monoclinic hafnium oxide (P21/c), Ba_Hf–v_O, charge -1, spin 1/2, on the O site with 3 Hf at a mean 2.08 Å, about C1 symmetry, nucleus: Hf with 6 O at 1.99 to 2.24 Å, 3.59 Å from the atom with the most spin by DD-PBE0 on HSE06 geometries (remark: hardly checked against measurements for such a metal; the orbital term is left out, and may be large; the isotropic part lacks core polarization) → A_iso(¹⁷⁷Hf) 129 MHz, dipolar ¹⁷⁷Hf hyperfine coupling constant T (A∥ = a_iso + 2T) 12.1 MHz
HfZrO4 (Pc), Ga on Hf's site next to Si on Hf's site, polar orthorhombic phase, Hf and Zr in alternate (001) planes, charge 0, spin 1/2, about C1 symmetry, nucleus: Hf with 7 O at 2.10 to 2.27 Å, 3.61 Å from the atom with the most spin by HSE06 hybrid DFT (remark: a lower, rearranged state exists; the isotropic part lacks core polarization) → A_iso(¹⁷⁷Hf) -7.89 MHz, dipolar ¹⁷⁷Hf hyperfine coupling constant T (A∥ = a_iso + 2T) 0.35 MHz